According to B2GP-PLYP-D3(BJ)//ωB97X-D3(BJ), H⁻ formation from gaseous RhH(PF<sub>3</sub>)<sub>3</sub> by electron-induced ion-pair dissociation, leaving Rh(PF<sub>3</sub>)<sub>3</sub>⁺ (remark: not checked against measurements) has a thermochemical threshold at 0 K of 10.05 eV.

According to B2GP-PLYP-D3(BJ)//ωB97X-D3(BJ), the gas-phase dissociative ionization e⁻ + CH2BrI → CHBrI⁺ + H + 2 e⁻ (remark: this method's mean absolute error is over its lab check's limit) has a thermochemical threshold at 0 K of 11.87 eV.

According to r2SCAN-D4//ωB97X-D3(BJ), the gas-phase dissociative electron attachment e⁻ + C2F3Br → C2F3⁻ + Br (parent molecule: bromotrifluoroethylene) (remark: not checked against measurements) has a thermochemical threshold at 0 K of 1.30 eV.

According to CCSD(T)//ωB97X-D3(BJ), dissociative ionization of gas-phase SiH<sub>2</sub>(SH) by electron impact to give SiH(SH)⁺ + H + 2e⁻ (remark: not checked against measurements) has a thermochemical threshold at 0 K of 11.10 eV.

At the r2SCAN-D4//ωB97X-D3(BJ) level, the gas-phase dissociative electron attachment e⁻ + CuH(hfac) → Cu(hfac)⁻ + H (hfac: hexafluoroacetylacetonato) (remark: not checked against measurements; the double hybrid and the other functionals disagree) shows a thermochemical threshold at 0 K of 0.38 eV.

According to B2GP-PLYP-D3(BJ)//ωB97X-D3(BJ), the gas-phase dissociative ionization e⁻ + CuHF → CuH + F⁺ + 2 e⁻ (remark: not checked against measurements) has a thermochemical threshold at 0 K of 20.20 eV.

According to ωB97M-V//ωB97X-D3(BJ), dissociative electron attachment to gas-phase SbH<sub>2</sub>(NH<sub>2</sub>) yielding SbH(NH<sub>2</sub>)⁻ + H (remark: not checked against measurements) has a thermochemical threshold at 0 K of 1.64 eV.

At the CCSD(T)//ωB97X-D3(BJ) level, the gas-phase dissociative ionization e⁻ + MoO2HCl → Mo(O)HCl + O⁺ + 2 e⁻ (remark: not checked against measurements; some of this molecule's thresholds have a large triples correction) shows a thermochemical threshold at 0 K of 19.91 eV.

At the CCSD(T)//ωB97X-D3(BJ) level, the gas-phase dissociative ionization e⁻ + GaH2(NEt2) → GaH2⁺ + NEt2 + 2 e⁻ (remark: not checked against measurements) shows a thermochemical threshold at 0 K of 10.54 eV.

According to PBE0-D3(BJ)//ωB97X-D3(BJ), dissociative electron attachment to gas-phase GeCl<sub>3</sub>(OSiH<sub>3</sub>) yielding GeCl<sub>2</sub>(OSiH<sub>3</sub>)⁻ + Cl (remark: not checked against measurements) has a thermochemical threshold at 0 K of 0.19 eV.

According to B2GP-PLYP-D3(BJ)//ωB97X-D3(BJ), the gas-phase ion-pair formation e⁻ + BCl2(NHMe) → BCl2⁻ + NHMe⁺ (rearranged) + e⁻ (remark: not checked against measurements) has a thermochemical threshold at 0 K of 10.30 eV.

According to CCSD(T)//ωB97X-D3(BJ), the CO⁺ + InCl<sub>3</sub> + 2e⁻ fragmentation channel of gas-phase InCl<sub>3</sub>(CO) under electron impact (remark: not checked against measurements) has a thermochemical threshold at 0 K of 14.34 eV.

According to PBE0-D3(BJ)//ωB97X-D3(BJ), F⁻ formation from gaseous SiHF<sub>2</sub>Cl by electron-induced ion-pair dissociation, leaving SiHFCl⁺ (remark: not checked against measurements) has a thermochemical threshold at 0 K of 11.48 eV.

According to B2GP-PLYP-D3(BJ)//ωB97X-D3(BJ), the gas-phase dissociative ionization e⁻ + Al(tBu)3 → Al(tBu)2⁺ + tBu + 2 e⁻ (remark: not checked against measurements) has a thermochemical threshold at 0 K of 8.58 eV.

At the PBE0-D3(BJ)//ωB97X-D3(BJ) level, the gas-phase dissociative electron attachment e⁻ + FeBr2(CO) → FeBr(CO) + Br⁻ (remark: not checked against measurements) shows a thermochemical threshold at 0 K of -0.34 eV.

According to ωB97M-V//ωB97X-D3(BJ), Cl⁻ formation from gaseous PdOCl by electron-induced ion-pair dissociation, leaving PdO⁺ (remark: not checked against measurements) has a thermochemical threshold at 0 K of 8.17 eV.